DFT results

1. ordered Sn0.75Ge0.25 in Fm-3m, cubic: vdW-DF-cx E_f 0.1 eV per atom
2. ordered InTe0.5Se0.5 in R3m, rhombohedral: MACE-MPA-0+D3(BJ) (machine-learned potential) E_f -0.4 eV per atom
3. AlCu2Rh in P4mm, tetragonal: PET-OMat-S (machine-learned potential) E_f -0.4 eV per atom
4. Mn6Co3MgO16 in P3m1, trigonal: HSE (remark: not the ground state) E_f -1.7 eV per atom
5. Hg3As2BrCl in P1, triclinic: r²SCAN+D3(BJ) E_f -0.4 eV per atom
6. ScGa2AlO6 in C2/m: r²SCAN E_f -2.7 eV per atom
7. YCuP2 in I-4m2: PET-OMat-S (machine-learned potential) E_f -0.8 eV per atom
8. Y2InScN4 in C2/m, monoclinic: TPSS (remark: doubtful: it includes the strain energy of another functional's geometry) E_f -1.3 eV per atom